Computed values

Q: What does rev-vdW-DF2//r2SCAN+rVV10 give for the reaction SiH4(g) + H* → SiH3* + H2(g) (exchange with a surface group; the molecule's Si atom gives one of its own H atoms to the leaving group, and takes the surface's) at a surface C atom at a step's edge on hydrogen-terminated 4H-SiC (0001) with bilayer-height steps (2.62 nm² simulation cell) (remark: not checked against measurements; a higher saddle may lie on the way; the saddle covers only a later part of the step)?
A: The activation energy with respect to the adsorbed reactant is 3.07 eV, the transition-state energy relative to the separated reactants is 2.85 eV, the reverse barrier height with respect to the products in their adsorbed state is 2.53 eV and the overall reaction barrier, maximum energy rise from any state to a subsequent state, including product desorption is 3.07 eV.

Task: estimate the PW6B95-D3(BJ)//ωB97X-D3(BJ) result for the gas-phase reaction HN(CH3)2 + Si(OCH3)(OSiH3)3 → CH3OH + Si(OSiH3)3(N(CH3)2) (second reactant: a molecular model of a methoxy group; surface modeled: silica) (remark: not checked against measurements).
Answer: enthalpy of the singlet transition state for step 1 of 2 relative to the separated reactants at 298 K 80.0 kJ mol⁻¹

Task: estimate the PBEsol + spin-orbit coupling + Landauer transport result for the fcc Cu(111) / P-3m1 Pt2Al3(11-20) junction (listed from the bottom up, matched at 20:3 surface cells, strained by up to 1.1%, each crystal's close-packed rows turned from the last one's by 14°) (remark: the same calculation in r2SCAN missed its lab check on sharp joins of pure metals; an idealized interface).
Answer: resistance–area product (RA) 0.785 fΩ m², electron reflection coefficient R (mean), bottom Cu side incidence 60.2 %, mean electron reflection probability, upper Pt2Al3 side 9.05 % and areal Landauer conductance 0.4413 ×10¹⁵ S/m²

Task: estimate the r2SCAN+rVV10 result for O-deficient Sc-doped monoclinic Hf0.5Zr0.5O2 (P21/c), 6.25% of cations replaced by Sc, 1.56% of O sites vacant to balance the dopant and 1.56% more vacant and uncompensated (zero stress, one Hf15Zr15Sc2O62 special quasirandom structure (SQS)).
Answer: mean BEC of Sc 3.94 e, mean BEC of Hf 5.01 e, mean BEC of Zr 5.26 e and mean BEC of O -2.61 e

Task: estimate the scalar-relativistic MP2 result for the Li + Cr system (two neutral atoms in free space) (lowest state found, referenced to the free atoms) (remark: not checked against measurements).
Answer: pair interaction energy at an interatomic distance of 1.3 Å 6.148 eV

Q: What does DFT-r2SCAN give for an O atom (bonded to 2 Ga and 2 Zn at 1.87 to 2.13 Å) in amorphous mixed oxide of indium, gallium and zinc in the atomic proportions 1:3:6 (defect-free, melt-quenched sample 1) (remark: such values missed their lab check; a learned potential made the glass)?
A: The nuclear quadrupole coupling constant C_Q of ¹⁷O is 4.20 MHz and the quadrupolar asymmetry parameter ηQ is 0.32.

Task: estimate the transition-state theory with Eckart tunneling on PW6B95-D3(BJ)//ωB97X-D3(BJ) result for the homogeneous gas-phase protolytic reaction between AlH(CH3)2 and HCOOH producing Al(HCOO)(CH3)2 and H2 (remark: the same calculation in ωB97M-V missed its lab check on rates; in ωB97M-V at 300 °C it's limited by collisions, so only an upper bound; part of the path wasn't followed, so the barrier may be higher; overstated, as the saddle lies below the reactants).
Answer: log10 of the high-pressure-limit rate constant (cm³ molecule⁻¹ s⁻¹) at 100 °C -9.4, log10 of the high-pressure-limit rate constant (cm³ molecule⁻¹ s⁻¹) at 200 °C -9.3, log10 of the high-pressure-limit rate constant (cm³ molecule⁻¹ s⁻¹) at 300 °C -9.3 and log10 of the high-pressure-limit rate constant (cm³ molecule⁻¹ s⁻¹) at 400 °C -9.2

Q: What does HSE06 on r2SCAN geometries give for a Zn atom (bonded to 4 O; to 5 O without the defect; 3.46 Å from the defect) at an O vacancy (charge 0; the missing O was bonded to 4 Zn; nearest metals Zn at 1.4 Å, Zn at 1.9 Å, Zn at 1.9 Å, Ga at 3.3 Å and Zn at 3.5 Å) in amorphous Ga-Zn-O with Ga:Zn = 1:5 (remark: such values missed their lab check; a learned potential made the glass)?
A: The C_Q(⁶⁷Zn) is 21.5 MHz.